Computed values

Crystal & Space group & System & Method & Remark & Result \\
\hline
InGaZnO₄ in a low-density amorphous state at 5.53 g/cm³ & - & O atom (bonded to 3 In and 1 Zn; 2.97 Å from the defect) at an O vacancy (charge 0; the missing O was bonded to 1 In, 1 Ga and 1 Zn; nearest metals Ga at 1.6 Å, In at 1.8 Å, Zn at 1.9 Å, Zn at 3.1 Å and Zn at 3.1 Å) & HSE06 on r²SCAN geometries & such values missed their lab check; a learned potential made the glass; includes a lasting rearrangement of the glass & ¹⁷O QCC (C_Q) 3.06 MHz \\
rearranged F-containing amorphous HfO₂ after adsorption of 0.8 HF/nm² & - & 1.20 nm² surface cell & r²SCAN+rVV10 & one patch of a glass that a learned potential made & avg. Bader partial charge prior to modification, surface Hf binding 1 added F 2.74 e; Q_Bader (mean, after modification) of surface Hf bonded to 1 added F 2.79 e; average length of intact back bonds to F and O before modification, for surface Hf that bonds to 1 added F 2.070 Å; avg. length of intact Hf–F/Hf–O back bonds, after modification, surface Hf with 1 added F 2.129 Å \\
fluorite-type PtGa2 & Fm-3m & - & r²SCAN + Boltzmann transport & this method missed its lab check & electron mean free path at 295 K, ρλ/ρph 7.60 nm; current-weighted electron mean free path at 295 K 8.15 nm \\
bare C54-TiSi2(001) & - & C atom (bonded to 2 H and C, and to Si and Ti of the surface; one of 2 alike) of intact adsorbed C2H4, coverage 0.64 per nm² & PBEsol ΔSCF on r²SCAN+rVV10 geometries & its lab check passed, but had no case like this; the thin slab distorts; the surface is metastable, as it has a lower form & C 1s XPS peak position on a Fermi-referenced binding-energy scale calibrated with one measured line 284.52 eV \\